Calculated properties

PdNi<sub>2</sub>Si<sub>2</sub> in I4/mmm, at a pressure of 6 GPa | PBEsol | reflectance at 589 nm 58.59 % | refractive index at 589 nm 2.995 | extinction coefficient at 589 nm 3.601 | refractive index at 193 nm 1.752 | extinction coefficient at 193 nm 2.103
CaZn2As2 in P4/nmm | LDA | reflectance at 589 nm 49.54 % | refractive index at 589 nm 3.365 | extinction coefficient at 589 nm 2.761 | refractive index at 193 nm 1.247 | extinction coefficient at 193 nm 2.020